| formula | symmetry | theory | result |
|---|---|---|---|
| trigonal ordered Sr₀.₅Ca₀.₅ZnGe | P3̄m1, No. 164 | r²SCAN | EFG Vzz (Sr) -0.97 ×10²¹ V/m²; EFG asymmetry parameter η at the Sr site 0.00; magnitude of CQ(Sr) 7.12 MHz; highest Sr NQR frequency 1.19 MHz; EFG Vzz (Ca) -0.03 ×10²¹ V/m²; EFG Vzz (Zn) 11.2 ×10²¹ V/m² |
| monoclinic KFeHfS₃ | P2₁/m, No. 11 | r²SCAN | EFG Vzz (Hf) 4.80 ×10²¹ V/m²; EFG asymmetry parameter η at the Hf site 0.61; magnitude of CQ(Hf) 391 MHz; highest Hf NQR frequency 80.6 MHz |
| monoclinic KLiCeI₅ | C2/c, No. 15 | r2SCAN+U | EFG Vzz (K) 1.60 ×10²¹ V/m²; EFG asymmetry parameter η at the K site 0.57; magnitude of CQ(K) 2.33 MHz; highest K NQR frequency 1.23 MHz; EFG Vzz (Li) 0.017 ×10²¹ V/m²; EFG asymmetry parameter η at the Li site 0.66 |
| CaHf2P3 | P-3m1 | r²SCAN | EFG Vzz (Ca) -0.25 ×10²¹ V/m²; EFG asymmetry parameter η at the Ca site 0.00; magnitude of CQ(Ca) 0.249 MHz; highest Ca NQR frequency 0.053 MHz; EFG Vzz (Hf) -2.48 ×10²¹ V/m²; EFG asymmetry parameter η at the Hf site 0.00 |
| hexagonal SrAgGa | P6̄m2, No. 187 | r²SCAN | EFG Vzz (Ga) 8.41 ×10²¹ V/m²; EFG asymmetry parameter η at the Ga site 0.00; magnitude of CQ(Ga) 34.8 MHz; highest Ga NQR frequency 17.4 MHz |
| monoclinic AgInZrSe₃ | P2₁/m, No. 11 | r2SCAN+rVV10 | EFG Vzz (Ag) -0.89 ×10²¹ V/m²; EFG asymmetry parameter η at the Ag site 0.21; EFG Vzz (In) 2.65 ×10²¹ V/m²; EFG asymmetry parameter η at the In site 0.53; magnitude of CQ(In) 49.5 MHz; highest In NQR frequency 8.07 MHz |
| Fr2CoCrS4 | Fddd | r2SCAN+rVV10 | EFG Vzz (Fr) -5.22 ×10²¹ V/m²; EFG asymmetry parameter η at the Fr site 0.53; EFG Vzz (Co) 7.01 ×10²¹ V/m²; EFG asymmetry parameter η at the Co site 0.78; magnitude of CQ(Co) 71.2 MHz; highest Co NQR frequency 14.3 MHz |
| cubic SrPt₄Sn | F4̄3m, No. 216 | r²SCAN | EFG Vzz (Sr) 0.00 ×10²¹ V/m²; EFG Vzz (Sn) 0.00 ×10²¹ V/m² |
| Ta4InSnC2 | P-6m2 | r²SCAN | EFG Vzz (C) 0.11 ×10²¹ V/m²; EFG asymmetry parameter η at the C site 0.00 |
| LaPt4Zn | Cmmm | r²SCAN | EFG Vzz (La) 15.1 ×10²¹ V/m²; EFG asymmetry parameter η at the La site 0.24; magnitude of CQ(La) 75.1 MHz; highest La NQR frequency 16.0 MHz; EFG Vzz (Zn) 6.90 ×10²¹ V/m²; EFG asymmetry parameter η at the Zn site 0.90 |
| orthorhombic K₆FeCl₈ | Immm, No. 71 | r2SCAN+U+rVV10 | EFG Vzz (Fe) 20.7 ×10²¹ V/m²; EFG asymmetry parameter η at the Fe site 0.06 |
| hexagonal Lu₂O₃ | - | r²SCAN | EFG Vzz (Lu) 19.2 ×10²¹ V/m²; EFG asymmetry parameter η at the Lu site 0.00; magnitude of CQ(Lu) 1624 MHz; highest Lu NQR frequency 348 MHz |
| cubic LaInF₆ | Fm3̄m, No. 225 | r²SCAN | EFG Vzz (La) 0.00 ×10²¹ V/m²; EFG Vzz (In) 0.00 ×10²¹ V/m²; EFG Vzz (F) 8.32 ×10²¹ V/m²; EFG asymmetry parameter η at the F site 0.00 |
| Hf2MnCoIr2Al2 | P-4m2 | r²SCAN | EFG Vzz (Al) -0.42 ×10²¹ V/m²; EFG asymmetry parameter η at the Al site 0.12; magnitude of CQ(Al) 1.48 MHz; highest Al NQR frequency 0.443 MHz |
| Ba2CuAsP | Pmmn | r2SCAN+rVV10 | EFG Vzz (P) -3.08 ×10²¹ V/m²; EFG asymmetry parameter η at the P site 0.55 |
| Sc3Ag4Ge2Si2 | Immm | r²SCAN | EFG Vzz (Ag) -2.85 ×10²¹ V/m²; EFG asymmetry parameter η at the Ag site 0.16; EFG Vzz (Ge) 8.12 ×10²¹ V/m²; EFG asymmetry parameter η at the Ge site 0.20; magnitude of CQ(Ge) 38.5 MHz; highest Ge NQR frequency 6.39 MHz |